Ag solute atom in the Σ7 (321)/[$\bar{1}$11] symmetric tilt GB in face-centred cubic Ir, one solute atom per 0.83 nm²
functional: r2SCAN
remark: this method missed its lab check
segregation energy from a substitutional site in bulk Ir (negative if bound) (most stable site): -0.41 eV

P at the coincidence interface of Ir(111) with Al-terminated α-Al2O3(0001), most stable interstitial site, one solute atom per 0.77 nm², matched at 3:1 surface cells, rotated by 30°, Al2O3 strained by -1.1% and -1.1%
functional: r2SCAN
remark: not checked against measurements; an idealized interface, with no sites tried inside the Al2O3; the cell's two interfaces act on each other across the thin layer
segregation energy from a substitutional site in bulk Ir (negative if bound): -1.15 eV

Zr at the Ir(111)/β-Si$_3$N$_4$(0001) coincidence interface, one solute atom per 1.60 nm², matched at 25:3 surface cells, rotated by 30°, Si3N4 strained by 3.2% and 3.2%
functional: RPBE
remark: not checked against measurements; an idealized interface, with no sites tried inside the Si3N4
segregation energy from a substitutional site in bulk Ir (negative if bound) (most stable site): -1.50 eV

F at the Ir(111)/TaN(0001) coincidence interface with N-terminated WC-type TaN, one solute atom per 1.02 nm², matched at 16:13 surface cells, rotated by 13.9°, TaN strained by 2.7% and 2.7%
functional: PBEsol
remark: not checked against measurements; an idealized interface, with no sites tried inside the TaN
segregation energy from a substitutional site in bulk Ir (negative if bound) (most stable site): -3.27 eV

Ru at the coincidence-lattice interface between Ir(111) and Si-terminated 3C-SiC(111), one solute atom per 0.77 nm², matched at 4:3 surface cells, rotated by 30°, SiC strained by 1.9% and 1.9%
functional: PBEsol
remark: not checked against measurements; an idealized interface, with no sites tried inside the SiC
segregation energy from a substitutional site in bulk Ir (negative if bound) (most stable site): 0.00 eV

Mg segregant at the O-terminated Ir(111)/SiO$_2$(0001) coincidence interface (SiO$_2$ as α-quartz), one solute atom per 0.83 nm², matched at 13:4 surface cells, rotated by 13.9°, SiO2 strained by -0.4% and -0.4%
functional: PBEsol
remark: not checked against measurements; an idealized interface, with no sites tried inside the SiO2; the partner has distorted; a lower, rearranged form isn't counted
segregation energy from a substitutional site in bulk Ir (negative if bound) (most stable site): -2.68 eV

Zn at the coincidence interface of Ir(111) with Ti-terminated TiN(111), substituting on the most compressed Ir site, one solute atom per 1.02 nm², matched at 16:13 surface cells, rotated by 13.9°, TiN strained by 0.8% and 0.8%
functional: r2SCAN
remark: not checked against measurements; an idealized interface, with no sites tried inside the TiN
segregation energy from a substitutional site in bulk Ir (negative if bound): -0.11 eV